Computed values

compound  symmetry  case  theory  remark  result
wurtzite aluminum nitride  -  Hf dopant on an Al site neighboring a Hf dopant on an Al site, ground-state configuration in each charge state  HSE06  the spin is unsure; not checked against measurements  transition level above valence band (+1/0) 4.39 eV; pressure coefficient of the transition level's height above the valence band (+1/0) 3 meV/GPa; pressure coefficient of the transition level's depth below the conduction band (+1/0) 41 meV/GPa
normal spinel magnesium aluminum oxide  -  vanadium dopant on an Al site  DD-RSH-CAM  less sure for a partly filled d or f shell; the host's gap may be too wide; this method missed its lab check  transition level above valence band (+2/+1) 1.44 eV; transition level below conduction band (+2/+1) 7.79 eV; transition level above valence band (+1/0) 3.45 eV; transition level below conduction band (+1/0) 5.78 eV; transition level above valence band (0/-1) 6.39 eV; transition level below conduction band (0/-1) 2.85 eV
HZO (HfZrO<sub>4</sub>)  Cmmm, No. 65  Ce dopant on a Hf site  G₀W₀@r2SCAN + r2SCAN relaxation energies  less sure for a partly filled d or f shell; the host's gap may be too narrow; not converged with the cell's size; not checked against measurements  transition level above valence band (0/-1) 3.46 eV
rhombohedral LaAlO3  R-3c  Ca on La's site next to interstitial H, in its lowest form at each charge  HSEsol  not checked against measurements  transition level above valence band (+1/0) 0.13 eV